{"formula": "ZrTi2Si2", "sg": "P4/mbm", "case": "-2% [001] uniaxial strain", "xc": "PBEsol", "near-Fermi-level density of states (DOS, window half-width ≈ 0.2 eV) [states/eV per atom]": 0.751, "E_strain [meV per atom]": 3.261, "stress along the uniaxial loading direction (positive for tension) [GPa]": -3.479}
{"formula": "K2BrI", "sg": "P4/mmm", "xc": "LDA", "bulk modulus [GPa]": 18}
{"formula": "ZrNbCu2Sn4", "sg": "Cm", "case": "P = 4 GPa", "xc": "r2SCAN", "lattice parameter along the a axis [Å]": 17.19, "b-axis lattice constant [Å]": 5.729, "cell length c [Å]": 9.114, "theoretical density [g/cc]": 8.725, "average nearest-neighbor distance ⟨d_NN⟩ [Å]": 2.739, "d_min(Zr–first shell) [Å]": 2.945}
{"formula": "Ir3Pd5", "sg": "P4/mmm", "xc": "r2SCAN", "near-Fermi-level density of states (DOS, window half-width ≈ 0.2 eV) [states/eV per atom]": 1.510}
{"formula": "KInSe", "sg": "P21/m", "case": "constrained to the KInPo lattice", "xc": "PBEsol", "calculated VBM–CBM gap [eV]": 0.00}
{"formula": "Sr3LaRuZnO8", "sg": "Amm2", "case": "(100) in-plane biaxial strain of +0.8%", "xc": "r2SCAN", "lattice parameter along the a axis [Å]": 5.529, "b-axis lattice constant [Å]": 5.592, "cell length c [Å]": 12.69, "theoretical density [g/cc]": 5.891, "average nearest-neighbor distance ⟨d_NN⟩ [Å]": 2.124, "d_min(O–first shell) [Å]": 1.920}
{"formula": "Co3PdTe8", "sg": "C2/m", "xc": "WC", "near-Fermi-level density of states (DOS, window half-width ≈ 0.4 eV) [states/eV per atom]": 0.594}
{"formula": "Ta2Re", "sg": "I4/mmm", "xc": "HSE12", "lowest q = 0 optical phonon frequency ν_opt (minus sign if imaginary) [cm-1]": 165.0}
{"formula": "Cu2NF", "sg": "I41/amd", "xc": "LDA", "calculated VBM–CBM gap [eV]": 0.00}
{"formula": "SrAg3", "sg": "R-3m", "xc": "r2SCAN", "formation energy from the elements [eV atom⁻¹]": -0.18}
{"formula": "MgLaCo2Sb2", "sg": "P-3m1", "xc": "PBEsol", "near-Fermi-level density of states (DOS, window half-width ≈ 0.2 eV) [states/eV per atom]": 0.659, "shear modulus (VRH average) [GPa]": 54.33, "E_VRH [GPa]": 137.6, "second-order elastic constant C11 [GPa]": 187.0, "second-order elastic constant C12 [GPa]": 56.88, "second-order elastic constant C13 [GPa]": 67.56}
{"formula": "UPd2Al3", "sg": "P6/mmm", "xc": "r2SCAN", "remark": "not the ground state", "atomic volume [A^3/atom]": 17.7}